Computed values

[r²SCAN+rVV10//rev-vdW-DF2] reaction O2* → 2 O* on Si-terminated HfSi(210) (axes b < c < a) (remark: the same calculation in rev-vdW-DF2 missed its lab check; it probably has a faster way to split; the saddle is mainly another motion than the bond's breaking): activation barrier from the adsorbed reactant = 0.09 eV, energy of the transition state relative to the gas-phase reactant = -2.66 eV
[r²SCAN+rVV10 + harmonic transition-state theory on rescaled r²SCAN geometries and vibrations] TaN [P-6m2], iodine diffusing interstitially, at rest I takes a site of N and pushes that atom out, in the fastest direction, within the (001) plane, under 1 bar of I2, as if the solution stayed dilute and no compound formed (remark: not checked against measurements; the small cell strains the interstitial, raising its energy; the small cell strains the saddle, raising its energy; one saddle of the network is mostly a move of host atoms, with an assumed prefactor; a lower path may have been missed): log10 of the permeability in atoms/(m s) (100 °C) = -279.0, log10 of the permeability in atoms/(m s) (400 °C) = -147.1, log10 of the permeability in atoms/(m s) (800 °C) = -85.9
[HSE06 on r²SCAN geometries] wurtzite CdSe (P63mc) with Al on 6.25% of the Cd sites (1.1×10²¹ cm⁻³), periodic array of neutral dopants, at the undoped r2SCAN+rVV10 lattice, no spin-orbit coupling (remark: not checked against measurements): Fermi level above the conduction band edge (undoped host with as many electrons in jellium) = 1.591 eV
[G0W0@ωB97X-D3(BJ)//ωB97X-D3(BJ)] gaseous BH2(NEtMe), name: (ethylmethylamino)borane: binding energy of occupied level 7 (counted from the highest, with levels of like energy grouped) = 15.4 eV, binding energy of occupied level 8 (counted from the highest, with levels of like energy grouped) = 15.4 eV, binding energy of occupied level 9 (counted from the highest, with levels of like energy grouped) = 16.3 eV, binding energy of occupied level 10 (counted from the highest, with levels of like energy grouped) = 17.7 eV
[DFT-r2SCAN] Σ51 (117)[1-10] symmetric tilt grain boundary in fcc Cu, uniaxial strain normal to the GB at 0 K (transverse lattice clamped), 48-site supercell, 2.5 Å minimum lateral extent, 12 Å between boundaries, 450 eV cutoff, strain measured from the clean bicrystal: distance between the Cu-Cu neighbours that the load stretches most (at 0% strain) = 2.60 Å, radius of the largest void, to the nearest nucleus (at 0% strain) = 1.9 Å
[r²SCAN+rVV10] a-TiSi2O6, one N2 molecule, static structure, most stable location in one simulation box, center-to-nearest-atom distance in undisturbed glass: 3.07 Å, shortest contact: N···O 2.94 Å (remark: a learned potential made the glass): Bader charge of the molecule = -0.01 e, bond length in the molecule = 1.112 Å, largest displacement of an atom of the glass = 0.10 Å, strain energy of the glass = 0.01 eV
[DFT-r2SCAN] 4H-silicon carbide [P6_3mc], nitrogen–titanium defect pair (N(C)–Ti(Si)), charge-state-specific ground-state geometry (remark: not checked against measurements): lowest principal value of the elastic dipole (positive if it expands the crystal) (charge 0) = -0.9 eV, middle principal value of the elastic dipole (positive if it expands the crystal) (charge 0) = 7.3 eV, highest principal value of the elastic dipole (positive if it expands the crystal) (charge 0) = 10.3 eV
[r²SCAN on r²SCAN+rVV10 geometries] bare C54-TiSi2(001), C atom (in C9H24N3Ti; bonded to 3 H and N; C-N 1.44 Å) of reacted Ti(NEtMe)4 (split into C9H24N3Ti (on Si and Ti) and C3H8N (on Ti)), coverage 0.64 per nm² (remark: the thin slab distorts; the surface is metastable, as it has a lower form; other products may be lower): Bader charge of C (ground state) = 0.34 e, Bader charge of C (with the core hole, counting its charge) = -0.78 e, adsorbate's gain of Bader electrons with the core hole (which overstates the charge transfer) = 0.56
[LAK with a full core hole on r²SCAN geometries] a-In-Ga-O (cation ratio In:Ga = 1:5), O atom (neighbours Ga at 1.84 Å (which has 4 O), Ga at 1.90 Å (5 O), Ga at 2.00 Å (5 O)), no defects, quench #2, broadening = 1 eV, energy calibrated to expt. ZnO peak (remark: not checked against measurements; a learned potential made the glass): peak cross-section of the O K-edge absorption (1st of 2 peaks) = 1.33 Mb, peak cross-section of the O K-edge absorption (2nd of 2 peaks) = 0.80 Mb
[rev-vdW-DF2] subsurface interstitial O under the Co/Si-terminated CoSi2(110) surface, the most weakly bound atom of an adsorbed layer of 4.9 O atoms/nm² (4 per cell), with the others left on the surface, most stable site 2.15 to 4.3 Å deep (remark: this method missed its lab check on pure metals): energy relative to O on the surface = 2.23 eV
[DFT-HSE06] β-gallium oxide [C2/m], oxygen self-interstitial, spin magnetic moments of 1 and 0 μB in charge states -1 and -2, respectively, metastable in charge state -2 (remark: one charge is never the lowest (negative U); the host also self-traps holes; such values missed their lab check): emission width at 0 K (hole capture at charge -2) = 0.52 eV
[DFT-r2SCAN] a-Ga-Zn-O (cation ratio Ga:Zn = 5:1), O atom (bonded to 3 Ga; 3.12 Å from the defect) at interstitial H (charge -1; as a hydroxyl; nearest metals Ga at 2.3 Å, Ga at 2.4 Å, Ga at 2.6 Å, Ga at 2.7 Å and Zn at 3.1 Å) (remark: not checked against measurements; a learned potential made the glass; metals trap two of the electrons; without the cell's charged background, about 0.2 eV higher per unit of positive charge; with the core hole its sign may differ): initial-state O 1s binding-energy shift (relative to its element's mean in the defect-free film) = 0.85 eV, initial-state O 1s binding-energy shift (relative to the same atom without the defect) = -0.23 eV
[ωB97X-D3(BJ)] gas-phase protolysis Ru(MeCp)2 + CH3OH → Ru(CH3O)(MeCp) + MeCpH, MeCpH: 1-methylcyclopentadiene: Ru-O distance (new bond in the first product) = 1.86 Å, Ru-O Mayer bond order (new bond in the first product) = 0.79, Hirshfeld charge on the Ru in the first product = 0.34 e, H-C distance (new bond in the second product) = 1.11 Å, H-C Mayer bond order (new bond in the second product) = 0.92
[ωB97X-D3(BJ)] gas-phase conversion of NbH2Cl3 to NbH3Cl2 via protonolysis by H2 with release of HCl: activation entropy at 298 K and 1 bar (from separated reactants, singlet path) = -124.6 J/(mol K), zero-point contribution to the activation enthalpy (from separated reactants, singlet path) = 10.3 kJ/mol
[DFT (LDA)] Al,H-codoped monoclinic HfO2 (P21/c) with Al on 6.25% of cation sites and H on 3.12% of anion sites, zero stress, one Hf30Al2O62H2 special quasirandom structure (SQS) (remark: not checked against measurements): theoretical band gap (counting any defect levels) = 3.72 eV
[DFT-r2SCAN] a-In-Ga-O (cation ratio In:Ga = 1:2), In atom (bonded to 6 O; 3.82 Å from the defect) at an O vacancy (charge 0; the missing O was bonded to 1 In and 2 Ga; nearest metals In at 1.7 Å, Ga at 1.8 Å, Ga at 2.8 Å, Ga at 3.1 Å and In at 3.3 Å) (remark: not checked against measurements; a learned potential made the glass; includes a lasting rearrangement of the glass; with the core hole its sign may differ): initial-state In 1s binding-energy shift (relative to its element's mean in the defect-free film) = 0.01 eV, initial-state In 1s binding-energy shift (relative to the same atom without the defect) = -0.29 eV
[PBEsol on HSE06 geometries] alpha-alumina [R-3c], fluorine–zirconium defect pair (F(O)–Zr(Al)), q = +1, S = 1/2, approximately C1 symmetry: net spin on all the Al atoms = 0.07 electrons, net spin on all the F atoms = 0.08 electrons, net spin on all the O atoms = 0.21 electrons, net spin on all the Zr atoms = 0.63 electrons
[ωB97M-V/SMD//B3LYP-D4 with 12 explicit outer waters plus a DLPNO-CCSD(T) correction found without them] formation of [Pt(C2O4)(OH)2(H2O)2] from [Pt(OH)4(H2O)2] and C2H2O4 in aqueous solution with release of 2 H2O, ligand, in any protonation state: oxalate (remark: not checked against measurements, and ωB97M-V/SMD's mean absolute error on binding constants is 2.5 log units): log10 of the equilibrium constant at 25 °C = 8.7
[ωB97M-V/SMD//B3LYP-D4] Ge–H bond of Ge(SiH3)3–H, a SiGe cluster model, cleaved by HF2⁻ with NH4⁺ in water, adduct-free direct pathway, 1 M etchant as a preformed complex, 3 added explicit waters (remark: this method missed its lab check): Gibbs energy of the reactant complex relative to the separated reactants (25 °C) = 25.1 kJ/mol, Gibbs energy of the transition state relative to the separated reactants (2 Ge-F bonds form, Ge-H breaks and H transfer, 25 °C) = 135.4 kJ/mol, Gibbs energy of the product complex relative to the separated reactants (25 °C) = 19.3 kJ/mol
[rev-vdW-DF2] bare monoclinic HfO2(001), ordered monolayer of the carboxylic acid C12H22O2 (R-COOH → RCOO* + H*, R = undec-10-enyl, H* on a surface anion), 2.53 molecules per nm², 2 per cell (remark: not checked against measurements; the surface may rebuild to a lower form; includes a rearrangement of the surface): reaction energy per molecule (from the uncoated surface and the gas, negative if favourable) = -3.29 eV, reaction energy per area (from the uncoated surface and the gas, negative if favourable) = -8.3 eV/nm²
[HSE06 ΔSCF on r²SCAN+rVV10 geometries] a-InGaZnO4 with OH coverage of 6.9 nm⁻², Cl atom (in Cl2HHfO; bonded to Hf; accepting an H bond from O; one of 2 alike) of the adsorbed product of the step O-HfCl3* + H2O → O-HfCl2(OH)* + HCl (earlier: HfCl4 binds at O-H and loses Cl as HCl), coverage 0.86 × 10¹⁴ cm⁻² (remark: its lab check passed, but had no case like this; one small patch, and a learned potential made the glass; the surface is metastable, as it has a lower form; the product may have lower forms): core-level Cl 2p3/2 binding energy (from the vacuum level of the adsorbate-free surface, calibrated to one measured line) = 202.57 eV
[RPBE//rev-vdW-DF2] the reaction Cu(acac)2* → Cu(acac)* + acac* on Al/Cu-terminated η2-CuAl(001) (axes b < c < a), acac: acetylacetonate (remark: it probably has a faster way to split; the top lies below the separated reactants or products): activation barrier from the adsorbed reactant = -0.05 eV, energy of the transition state relative to the gas-phase reactant = -2.34 eV
[PBEsol on HSE06 geometries] bixbyite indium oxide [Ia-3], molybdenum–vacancy defect pair (Mo(In)–V(In)), charge +1, spin 1/2, on the In site with 6 O at a mean 2.18 Å and the In site with 6 O at a mean 2.19 Å, about C1 symmetry, nucleus: In with 6 O at 2.13 to 2.22 Å, 4.16 Å from the atom with the most spin (remark: this charge is never the stable one; the isotropic part lacks core polarization): isotropic ¹¹⁵In hyperfine coupling a = -28.0 MHz, axial ¹¹⁵In hyperfine coupling b (A∥ = a + 2b) = 1.25 MHz
[rev-vdW-DF2] reaction CH3OH* → CH3* + OH* on Rh(211) precovered with 1.7 (MeCp) per nm², slab cell with a surface area of 1.78 nm² (remark: this method missed its lab check on clean surfaces' barriers; the layer has a lower arrangement that the search missed; a lower path, on which other bonds change too, may exist): activation barrier from the adsorbed reactant = 1.58 eV, reverse activation barrier from the separately adsorbed products = 2.56 eV, energy of the transition state relative to the gas-phase reactant = 0.77 eV